hexagonal Ni3Ta3SiB2 [No. 189]; DFT (r2SCAN); cell volume per atom 12 Å³/atom
trigonal Mg3SbAs [No. 156]; DFT (r2SCAN); cell volume per atom 24 Å³/atom